DFT results

When monoclinic BaSr4Ni (space group C2/c) is calculated with r2SCAN, the formation energy per atom is 0.0 eV atom⁻¹.
When tetragonal MgSnN2 (space group I41/amd) is calculated with r2SCAN+rVV10, the formation energy per atom is -0.5 eV atom⁻¹.
When cubic Ni2BeAl (space group Fm-3m) is calculated with r2SCAN, the formation energy per atom is -0.5 eV atom⁻¹.
We ran HSEsol on chalcopyrite MgSiSb2 and found that its formation energy per atom is -0.1 eV atom⁻¹.
When Y4ZrN5 (space group I4/m) is calculated with r2SCAN, the formation energy per atom is -2.0 eV atom⁻¹.
When trigonal Ba3Ga3Ge2NbO14 (space group P321) is calculated with PBEsol, the formation energy per atom is -2.4 eV atom⁻¹.
When monoclinic PbTa2N2Cl6 (space group C2/m) is calculated with r2SCAN+rVV10, the formation energy per atom is -1.5 eV atom⁻¹.
When Pb2BiIr3O11 (space group Pn-3) is calculated with r2SCAN, the formation energy per atom is -1.0 eV atom⁻¹.
When tetragonal Mo5ReSi2 (space group P4mm) is calculated with PBEsol, the formation energy per atom is -0.2 eV atom⁻¹.
When Y2InN (space group Cmcm) is calculated with r2SCAN, the formation energy per atom is -1.2 eV atom⁻¹.
When La7Cu8RhO16 (space group P-1) is calculated with r2SCANh, the formation energy per atom is -2.3 eV atom⁻¹.
When tetragonal TaPO5 (space group P-4m2) is calculated with r2SCAN, the formation energy per atom is -2.6 eV atom⁻¹.